Relaxed structures from a DFT study of Ge on Si's site next to interstitial Na in SiO2 (P3221)

They can include metastable forms and reference structures, such as a clean host or a free molecule. Learned potentials proposed many of the starting structures, and made any amorphous part.

A periodic cell (GeNaO96Si47, charge -1), relaxed in HSE06:
145
Lattice="-12.2981 4.2602 0 -2.4596 -12.7805 0 7.3788 4.2602 10.8321" pbc="T T T"
Si -6.034 -10.467 0.045
Si -1.167 -1.989 0.048
Ge -13.887 -6.895 0.102
Si -8.53 -6.321 0.065
O -2.216 -6.027 0.521
O -12.155 -6.156 0.613
O -7.095 2.586 0.633
O -4.619 -10.19 0.734
O -9.598 -1.798 0.693
O -4.685 -1.747 0.674
O -7.103 -6.128 0.773
O -12.056 2.526 0.764
O -12.098 -2.636 0.954
O -9.623 -6.755 1.142
O -7.129 -2.555 1.114
O -4.651 1.818 1.143
O -9.543 1.863 1.089
O -4.625 -6.741 1.216
O -2.224 -2.468 1.164
Si -11.127 -6.559 1.739
Si -1.218 -6.565 1.67
Si -8.554 -2.309 1.816
Si -3.673 -2.265 1.82
Si -10.96 2.013 1.821
Si -6.108 2.042 1.783
O -2.204 -10.736 1.86
Si -6.064 -6.575 1.913
Si -3.757 -10.609 2.052
O -1.812 -7.875 2.363
O -9.082 -3.685 2.449
O -4.172 -3.675 2.417
O -11.375 0.558 2.384
O -6.631 0.646 2.403
O -11.502 -7.951 2.485
O -1.993 0.783 2.509
O -6.542 -7.952 2.594
O -1.022 -5.406 2.779
O -10.99 -5.442 2.919
O -8.404 -1.196 2.969
O -3.616 -1.198 3.028
O -6.028 3.117 2.982
O -5.99 -5.442 3.059
O 1.427 -1.213 3.053
O -3.914 -9.446 3.184
Si -0.096 -4.299 3.483
Si -2.677 -8.483 3.583
Si -10.053 -4.328 3.572
Si -5.055 -4.266 3.633
Si -7.48 -0.033 3.595
Si -7.541 -8.577 3.696
Si -2.721 -0.02 3.671
Si -9.928 4.206 3.665
O -0.996 -3.102 4.071
O -11.006 -3.183 4.188
O -8.465 -7.425 4.327
O -3.415 -7.247 4.294
O -5.986 -3.115 4.25
O -8.454 1.048 4.28
O 1.456 1.037 4.402
O -3.689 0.967 4.494
O -1.642 -9.171 4.618
O -9.115 -4.925 4.743
O 0.731 -4.947 4.704
O -6.481 -0.615 4.723
O -1.597 -0.618 4.659
O -4.088 -4.804 4.802
O -8.94 3.566 4.781
O -4.241 3.513 4.884
Si 1.256 -6.325 5.345
Si -1.065 -2.009 5.258
Si -8.544 -6.258 5.435
Si -6.034 -2.004 5.421
Si -8.502 2.169 5.436
Si 1.36 2.306 5.374
Si -3.572 -6.178 5.466
Si -3.681 2.168 5.562
O -9.571 -1.847 5.936
O 0.375 -1.783 5.942
O 2.804 2.593 6.038
O -7.087 -5.974 6.054
O -2.139 -5.944 6.15
O -4.596 -1.838 6.126
O -7.054 2.307 6.12
O -2.197 2.448 6.116
O -2.068 -2.525 6.38
O -4.629 -6.757 6.536
O 0.293 -6.793 6.549
O -7.13 -2.451 6.499
O 2.77 -2.535 6.594
O 0.353 1.947 6.579
O -7.067 6.063 6.63
O -4.609 1.713 6.804
Si -8.576 -2.23 7.146
Si -6.06 -6.449 7.21
Si -3.471 -2.39 7.158
Si 1.302 -2.242 7.178
Si -1.098 2.081 7.229
Si 3.762 2.075 7.229
Si -1.124 -6.514 7.254
Si -6.103 1.948 7.367
O -3.695 -3.905 7.673
O -1.656 -7.901 7.878
O 3.255 -7.852 7.871
O 0.744 -3.587 7.855
O -1.423 0.648 7.886
O 3.229 0.695 7.869
O -4.153 4.971 7.882
O 3.673 -5.271 8.187
O -6.558 0.626 8.172
O -5.901 -5.298 8.307
O -3.21 -1.216 8.278
O 1.344 -1.07 8.288
O -6.074 3.209 8.37
O -1.121 3.196 8.393
O 3.819 3.197 8.385
O -0.981 -5.453 8.451
Si -4.874 -4.125 8.8
O -5.491 -2.693 8.909
Si 2.335 -8.476 9.038
Si -2.339 -0.057 8.978
Si 2.269 0.046 8.989
Si -5.059 4.277 9.016
Si -0.163 4.32 9.04
Si -0.105 -4.252 9.052
Si 4.571 -4.323 9.133
O 3.626 -3.1 9.633
Na -4.985 -0.651 9.585
O -3.391 1.011 9.631
O 1.343 1.199 9.626
O -1.064 5.504 9.638
O 1.439 -7.334 9.725
O -1.071 -3.156 9.717
O -5.949 5.37 9.776
O -4.134 -4.759 10.123
O -4.078 3.528 10.058
O 0.868 -4.824 10.198
O -1.493 -0.642 10.204
O 3.132 -0.609 10.183
O 5.71 3.614 10.164
O 0.722 3.669 10.224
O -7.022 -0.816 10.323
Si 3.664 -2 10.806
Si -3.599 2.171 10.762
Si 1.257 2.274 10.825
Si -1.163 6.654 10.775
